A Zn atom (bonded to 4 O; 2.53 Å from the defect) at interstitial H (charge -1; as a hydroxyl; nearest metals Ga at 2.4 Å, Ga at 2.5 Å, Zn at 2.5 Å, Zn at 3.2 Å and In at 3.4 Å) in amorphous InGaZnO4 of low density (4.75 g/cm³) was studied in DFT (r2SCAN) (remark: such values missed their lab check; a learned potential made the glass; metals trap two of the electrons, and in HSE06 such forms are almost never as stable as charge +1; includes a lasting rearrangement of the glass), where its C_Q(⁶⁷Zn) equals 23.5 MHz and its quadrupole asymmetry parameter η equals 0.10.

Within harmonic transition-state theory on rev-vdW-DF2, the reaction Hacac* → acac* + H* on Al/Ir-terminated IrAl(110) (Hacac: acetylacetone (enol), acac: acetylacetonate) (remark: this method missed its lab check on barriers) is found to have a lg(k<sub>fwd</sub>/s⁻¹) at 200 °C of 11.4, a lg(k<sub>fwd</sub>/s⁻¹) at 300 °C of 11.7, a lg(k<sub>fwd</sub>/s⁻¹) at 400 °C of 11.8, a log₁₀(k_−1/s⁻¹), reverse step, per site with θ = 1 for each reacting adsorbate, T = 300 °C of 5.2 and a log₁₀ of the surface reaction probability per collision from the gas phase at 300 °C of 0.0.

W replacing Ga (W<sub>Ga</sub>) in β-gallium sesquioxide (lowest-energy configuration for each charge state) was studied in DFT (r2SCAN) (remark: not checked against measurements), where its (2+/+) level relative to the valence band maximum equals 2.27 eV, its pressure coefficient of the (+2/+1) charge transition level with respect to the valence band edge equals 5 meV/GPa and its pressure coefficient of the depth of the (+2/+1) charge transition level below the conduction band edge equals 40 meV/GPa.

gaseous C2HF5 (name: pentafluoroethane) was studied in ωB97M-V//ωB97X-D3(BJ) (remark: unsure, as CCSD(T) disagrees), where its vertical ionization potential equals 13.32 eV.

Within rev-vdW-DF2//r2SCAN+rVV10, fluorinated wurtzite-type ZnO(10-10) (restructured, F-bearing) after a surface HF uptake of 4.5 molecules/nm² (surface unit cell of 1.34 nm²) (remark: a rebuilt layer, which a real surface needn't reach) is found to have a ΔE<sub>vac</sub> vs. the unmodified surface (referenced to the potential deep in the slab) of -0.51 eV.

Within HSE06 ΔSCF on r2SCAN geometries, F replacing O (F<sub>O</sub>) in quartz-type germanium(IV) oxide (charge +1, atom: Ge with 3 O at 1.71 to 1.72 Å and 1 F at 1.92 Å, 1.9 Å from the defect) (remark: such values missed their lab check) is found to have a Ge 2p core-level shift relative to the perfect crystal of 1.70 eV.

Ga<sub>4</sub>LuNi [Cmcm] (relaxed using the r2SCAN functional, a the shortest axis and b the longest) was studied in PBEsol + Boltzmann transport with a constant mean free path (remark: the same calculation in r2SCAN missed its lab check; so anisotropic that a polycrystal's value can lie far from the mean), where its weak-field ordinary Hall coefficient at 295 K with the magnetic field along the a axis equals 1.13 ×10⁻¹⁰ m³/C, its low-field ordinary Hall constant at 295 K for a field applied along the b direction (positive if hole-like) equals 3.69 ×10⁻¹⁰ m³/C, its ordinary weak-field Hall coefficient at 295 K with the field along the c axis (negative for electron-like carriers) equals 2.89 ×10⁻¹⁰ m³/C and its 295 K ordinary Hall coeff. (low field, avg. over directions, − for electrons, + for holes) equals 2.57 ×10⁻¹⁰ m³/C.

A full inhibitor layer of CF3COOH (bound by CF3COOH → C2O2F3* + ½ H2) on clean TiN(100) (5.6 molecules per nm² in a 1.78 nm² surface cell) was studied in RPBE//r2SCAN+rVV10 (remark: r2SCAN+rVV10 missed its lab check on layers' densities and losses), where its layer-averaged reaction energy per molecule equals -1.14 eV and its reaction energy for returning the most weakly bound molecule to the layer equals -0.12 eV.